When polar orthorhombic Hf0.5Zr0.5O2 (space group 29) with a cation-site Ge fraction of 6.25% ((111) film at -2% biaxial strain, one quasi-random Hf15Zr15Ge2O64 cell, single domain, axis 1 the long one and 3 along the polarization as counted from fluorite) is calculated with PBEsol (remark: not checked against measurements), the piezoelectric stress constant e33 is -2.36 C/m2, the piezoelectric stress constant e31 is -2.35 C/m2, the piezoelectric stress constant e32 is -2.35 C/m2, the piezoelectric stress constant e15 is -0.39 C/m2 and the piezoelectric stress constant e24 is 0.98 C/m2.